First-principles data

According to r²SCAN, NiTi2Te4 (nickel titanium telluride) (C2/m) has a magnetic Curie temperature of 127 K.
According to r²SCAN, V5MnRu2 (I4/mmm) has a magnetic Curie temperature of 551 K.
At the r²SCAN level, Zr2MnRu (Fm-3m) shows a magnetic Curie temperature of 912 K, a T_MF of 1030 K, a Weiss temperature of 1030 K, a spin-wave bandwidth of 376 meV, a stiffness constant D in the magnon dispersion E = Dq² of 1570 meV Å² and a magnetic exchange stiffness (A_ex) of 20 pJ/m.
At the r²SCAN level, the Ni-Pt-Ga compound Ni3Pt4Ga2 (C2/m) shows a magnetic Curie temperature of 111 K.
At the r²SCAN level, VNi6Zn (P4/mmm) shows a magnetic Curie temperature of 64 K, a T_MF of 70 K, a Weiss temperature of 70 K, a spin-wave bandwidth of 80 meV, a stiffness constant D in the magnon dispersion E = Dq² of 610 meV Å² and a magnetic exchange stiffness (A_ex) of 1.6 pJ/m.
According to r²SCAN, the Cr-Ni-Rh compound Cr2NiRh6 (Fmmm) has a magnetic Curie temperature of 523 K, a T_MF of 582 K, a Weiss temperature of 582 K and a spin-wave bandwidth of 213 meV.
At the r²SCAN level, La8Sn3Bi3 (C2) shows a magnetic Curie temperature of 114 K, a T_MF of 139 K, a Weiss temperature of 139 K and a spin-wave bandwidth of 322 meV.
According to r²SCAN, RbPbMn2Br8 (rubidium lead manganese bromide) (P-3) has a magnetic Curie temperature of 190 K, a T_MF of 224 K, a Weiss temperature of 224 K, a stiffness constant D in the magnon dispersion E = Dq² of 247 meV Å² and a magnetic exchange stiffness (A_ex) of 2.3 pJ/m.
At the r²SCAN level, KLiIrBr6 (potassium lithium iridium bromide) (P-31c) shows a magnetic Curie temperature of 46 K, a T_MF of 64 K, a Weiss temperature of 64 K, a spin-wave bandwidth of 50 meV, a stiffness constant D in the magnon dispersion E = Dq² of 219 meV Å² and a magnetic exchange stiffness (A_ex) of 0.32 pJ/m.
At the r²SCAN+U level, EuCuScSeS2 (Cmcm) shows a magnetic Curie temperature of 5.9 K and a stiffness constant D in the magnon dispersion E = Dq² of 1.9 meV Å².
At the r²SCAN level, RbCr3O5 (rubidium chromium oxide) (C2/m) shows a magnetic Curie temperature of 69 K, a T_MF of 334 K, a Weiss temperature of -242 K, a spin-wave bandwidth of 54 meV, a stiffness constant D in the magnon dispersion E = Dq² of 50 meV Å² and a magnetic exchange stiffness (A_ex) of 0.57 pJ/m.
At the r²SCAN+U level, Eu2MgSi2O7 (P-421m) shows a magnetic Curie temperature of 1.1 K, a T_MF of 3.4 K, a Weiss temperature of 3.4 K, a spin-wave bandwidth of 0.47 meV, a stiffness constant D in the magnon dispersion E = Dq² of 0.37 meV Å² and a magnetic exchange stiffness (A_ex) of 0.01 pJ/m.
At the r²SCAN level, Ti5Sb3 (titanium antimonide) (P6_3/mcm) shows a magnetic Curie temperature of 74 K, a T_MF of 102 K, a Weiss temperature of 102 K, a stiffness constant D in the magnon dispersion E = Dq² of 303 meV Å² and a magnetic exchange stiffness (A_ex) of 1.4 pJ/m.
At the r²SCAN level, NaCu2MnCl6 (C2/c) shows a magnetic Curie temperature of 154 K, a T_MF of 182 K, a Weiss temperature of 182 K, a spin-wave bandwidth of 31 meV, a stiffness constant D in the magnon dispersion E = Dq² of 244 meV Å² and a magnetic exchange stiffness (A_ex) of 1.8 pJ/m.
At the r²SCAN level, the Cr-Mn compound Cr3Mn (P4/mmm) (remark: may be wrong, to judge by measurements) shows a magnetic Curie temperature of 2770 K, a T_MF of 3850 K, a Weiss temperature of -5500 K, a spin-wave bandwidth of 806 meV, a stiffness constant D in the magnon dispersion E = Dq² of 9060 meV Å² and a magnetic exchange stiffness (A_ex) of 61 pJ/m.
At the r²SCAN level, the La-Sc-Ga compound La3Sc4Ga4 (Immm) shows a magnetic Curie temperature of 118 K, a T_MF of 199 K, a Weiss temperature of 199 K and a spin-wave bandwidth of 308 meV.